Simulation summary

formula; space group; functional; result
Cd2 O1 Se1; Pnma, #62; r2SCAN; "field gradient Vzz (O) -1.61 ×10²¹ V/m²; field gradient's asymmetry (O) 0.55; quadrupole coupling size (O) 0.996 MHz; highest NQR line (O) 0.284 MHz; field gradient Vzz (Se) 8.70 ×10²¹ V/m²; field gradient's asymmetry (Se) 0.45"
PbHgTeO6; P-31c; r2SCAN; "quadrupole coupling size (O) 7.48 MHz; highest NQR line (O) 2.10 MHz"
BaLaZn2; P4/mmm; r2SCAN; "colour CIELAB (L*) 83; colour CIELAB (a*) -4; colour CIELAB (b*) 0.00; colour CIELAB (C*) 4"
Ge1 Ir1 La1 O1; P4/nmm, #129; r2SCAN; "electrons per atom (filled shells, Ge 4s) 1.5; band centre from the Fermi level (filled shells, Ge 4s) -8.64 eV; electrons per atom (filled shells, Ge 4p) 2.7; band centre from the Fermi level (filled shells, Ge 4p) -3.19 eV; electrons per atom (filled shells, O 2p) 4.7; band centre from the Fermi level (filled shells, O 2p) -3.79 eV"
Ba1 O3 Pt1 Sr1; C2/m, #12; r2SCAN; "gap slope with pressure 5.9 meV/GPa; theoretical gap slope with log volume -0.59 eV; theoretical least direct gap slope with log volume 0.96 eV; hydrostatic bulk modulus 100 GPa"
N2 Ta1 Y1; Pnma, #62; r2SCAN; "field gradient Vzz (Y) -3.38 ×10²¹ V/m²; field gradient's asymmetry (Y) 0.27; field gradient Vzz (Ta) 18.4 ×10²¹ V/m²; field gradient's asymmetry (Ta) 0.22; quadrupole coupling size (Ta) 1410 MHz; highest NQR line (Ta) 301 MHz"
Al1 Ni7 P2; I4/mmm, #139; r2SCAN; "permittivity at 633 nm (ε1) -7.3; permittivity at 633 nm (ε2) 19"
Co1 Pt1 W1; Imm2, #44; r2SCAN; "elastic constant (C44) 185 GPa; elastic constant (C55) 90.7 GPa; elastic constant (C66) 182 GPa"
Cu2 Sr3 Zn9; Immm, #71; r2SCAN; "unscreened plasma energy of free electrons 4.88 eV; least unscreened plasma energy over polarisations 3.99 eV; lowest plasmon 10.74 eV; plasmonic quality −ε1/ε2 at 633 nm 0.58; sunlight absorbed by an opaque piece 31 %; daylight through a 10 nm film 30 %"
EuZnAsF; P4/nmm; r2SCAN; "quadrupole coupling size (Zn) 3.09 MHz; highest NQR line (Zn) 0.926 MHz; field gradient Vzz (As) 0.179 ×10²¹ V/m²; field gradient's asymmetry (As) 0.27; quadrupole coupling size (As) 1.35 MHz; highest NQR line (As) 0.682 MHz"
Cs1 H4 O5 Sb1; P-1, #2; r2SCAN; "elastic constant (C24) -1.4 GPa; elastic constant (C25) 1.8 GPa; elastic constant (C26) 4.0 GPa; elastic constant (C34) -7.8 GPa; elastic constant (C35) -3.9 GPa; elastic constant (C36) 5.1 GPa"
In2 O6 W1; P212121, #19; HSE06; theoretical band gap 4.21 eV
KC6OF5·2H2O; C2/c, #15; r2SCAN+rVV10; "electrons per atom (filled shells, O 2p) 5.0; band centre from the valence band top (filled shells, O 2p) -4.10 eV; electrons per atom (filled shells, F 2p) 5.2; band centre from the valence band top (filled shells, F 2p) -7.04 eV"
Pd4Pt2Au3; C2/m; r2SCAN; states at Fermi level with spin-orbit coupling 0.95 per eV per atom
Cr3 P4 Rh1; Pm, #6; r2SCAN; "elastic constant (C11) 239 GPa; elastic constant (C12) 41.0 GPa; elastic constant (C13) 73.9 GPa; elastic constant (C22) 168 GPa; elastic constant (C23) 71.4 GPa; elastic constant (C33) 245 GPa"
Cu1 Y3; Cmcm, #63; r2SCAN; largest spin moment within a sphere 0.23 μB